Task: estimate the HSE06//r2SCAN+rVV10 result for the removal of one surface atom as In(g) on clean InP(110) surface after uptake of 2.0 O atoms/nm² (lateral cell area of 1.47 nm²) (remark: not checked against measurements; a rebuilt layer, which a real surface needn't reach; an upper bound).
Answer: removal energy (at the easiest site found, with any ligands taken from the surface) 5.11 eV

Task: estimate the rev-vdW-DF2//r2SCAN+rVV10 result for the removal of one surface atom as SiCl2(g) on initially clean Si(111)-(2×2) adatom–rest-atom surface after adsorption of 2.6 Cl atoms per nm² (lateral cell area of 1.53 nm²) (remark: not checked against measurements; a rebuilt layer, which a real surface needn't reach; an upper bound).
Answer: removal energy (at the easiest site found, with any ligands taken from the surface) 4.18 eV

Q: What does RPBE//r2SCAN+rVV10 give for the removal of one surface atom as Rh(g) on N adsorbed on clean Rh(111), coverage 1.3 nm⁻² (lateral cell area of 0.75 nm²) (remark: not checked against measurements; an upper bound; its electronic state is in doubt; r2SCAN+rVV10's magnetism here may be an artefact)?
A: The removal energy (at the easiest site found, with any ligands taken from the surface) is 6.37 eV.

Q: What does rev-vdW-DF2//r2SCAN+rVV10 give for the removal of one surface atom as ZrF4(g) on hydroxylated monoclinic ZrO2(001), with 7.5 bridging OH per nm², after adsorbing 3.7 HF per nm² (1.07 nm² cell) (remark: not checked against measurements; an upper bound)?
A: The removal energy (at the easiest site found, with any ligands taken from the surface) is 4.97 eV.